{"formula": "single pseudomorphic atomic layer of Pd on Ru(0001)", "xc": "PBEsol", "remark": "the added element's arrangement is assumed", "work function φ [eV]": 5.16}
{"formula": "Cu(100) with Ru in a quarter of its top layer", "xc": "r2SCAN+rVV10", "remark": "the slab's magnetism may be an artefact; the added element's arrangement is assumed", "work function φ [eV]": 4.81}
{"formula": "Ir", "sg": "Fm-3m", "case": "(557) surface, unreconstructed, vicinal to (111)", "expt.": "Ir (phase not stated): work function = 5.4 eV (Richardson work function, thermionic emission)", "xc": "RPBE on rescaled PBEsol geometries", "remark": "not checked against measurements", "work function φ [eV]": 5.22}